First-principles data

- Si(001)–SiO2 interface subjected to a biaxial compression of 1.5%, Si atom (bonded to 3 Si at 2.31 to 2.37 Å; 0.0 Å from the defect's centre; 0.7 Å into the Si from the interface) at a Si dangling bond (backed by three Si, a centre of the Pb family) (charge -1; 0.7 Å into the Si from the interface) in a stack: r2SCAN ΔSCF on HSE06 geometries (remark: atoms' shifts narrowly missed their lab check; one small model of the interface; the frozen core made Si's shifts 12% too large in test molecules) change in the same atom's Si 2p binding energy on introducing the defect -1.50 eV
- Si, v_{Si}-Te_{Si} pair, charge -2, atom: Si with 3 Si at 2.35 to 2.37 Å and 1 Te at 2.86 Å, 2.3 Å from the defect: HSE06 ΔSCF on r2SCAN geometries (remark: such values missed their lab check; one k-point can split like atoms by about 0.3 eV; the frozen core may make Si's shifts 10 to 20% too large; less sure, as charge may have moved towards the hole) Si 2p core-level shift (CLS) referenced to the ideal bulk crystal -1.01 eV
- Si3N4 layer on the (111) surface of silicon, mean line of the regular Si atoms inside the amorphous Si3N4 in a stack: PBEsol ΔSCF on HSE06 geometries (remark: one small model of the interface; the frozen core made Si's shifts 12% too large in test molecules; includes this model's interface dipole) ΔEB(Si 2p) referenced to the average line position inside the silicon 2.35 eV
- SiO2 on the polar faces of 4H-SiC, Si atom (bonded to 1 H at 1.70 Å and 3 C at 1.80 to 1.83 Å; bonded to the added H; 6.1 Å into the 4H-SiC from the interface at the Si face (0001) of 4H-SiC) at interstitial H (charge +1; 4.5 Å into the 4H-SiC from the interface at the Si face (0001) of 4H-SiC) in a stack: PBEsol ΔSCF on HSE06 geometries (remark: atoms' shifts narrowly missed their lab check; one small model of the interface; the frozen core made Si's shifts 12% too large in test molecules) change in the same atom's Si 2p binding energy on introducing the defect 0.98 eV, initial-state part of the defect-induced Si 2p BE shift (same atom, with vs. without the defect) 1.10 eV, Si 2p ΔBE, final-state part (with defect minus without, same atom) -0.12 eV
- HfO2/SiO2/Si(001) structure with nitridation of the SiO2 layer, Si atom (bonded to 3 O at 1.62 to 1.69 Å and 1 N at 1.67 Å; at the SiO2/HfO2 interface nearest the channel's lower face) in a stack: r2SCAN ΔSCF on HSE06 geometries (remark: atoms' shifts narrowly missed their lab check; one small model of the interface; the frozen core made Si's shifts 12% too large in test molecules) ΔEB(Si 2p) referenced to the average line position inside the silicon 3.31 eV